Q: What does r2SCAN give for Nb6W5Mo (Immm)?
A: The single-crystal elastic constant C11 is 339 GPa, the single-crystal elastic constant C12 is 166 GPa, the single-crystal elastic constant C13 is 217 GPa, the single-crystal elastic constant C22 is 391 GPa, the single-crystal elastic constant C23 is 167 GPa and the single-crystal elastic constant C33 is 340 GPa.

Task: estimate the HSE06 result for NaTlZrF6 (P-31c).
Answer: calculated Eg^dir 6.75 eV, calculated band gap including spin-orbit coupling 6.47 eV and calculated lowest direct energy gap with spin–orbit effects 6.47 eV

Task: estimate the r2SCAN+rVV10 result for LaPd2Bi2 (P4/nmm).
Answer: worst-axis resistivity scaling figure of merit ρ0 × λ 30.0 ×10⁻¹⁶ Ω m²

Q: What does r2SCAN+rVV10 give for NaCaLaCl6 (P-31c)?
A: The E_hull is 74 meV per atom, the E_coh is 4.33 eV atom⁻¹ and the mass per unit volume is 2.68 g/cm³.

Q: What does r2SCAN give for Ba2Pt4Zn3Ga (#115)?
A: The DOS at the Fermi level (SOC included) is 0.41 per eV per atom.

Q: What does r2SCAN+rVV10 give for C10H10O4 (#2)?
A: The formation energy per atom is -0.28 eV atom⁻¹.

Q: What does r2SCAN+U give for Co6OF11 (C2)?
A: The net magnetic moment μ is 0.06 Bohr magnetons per atom.

Q: What does r2SCAN give for Mg3Pd4Cu (#166)?
A: The average volume per atom is 14.9 A^3/atom.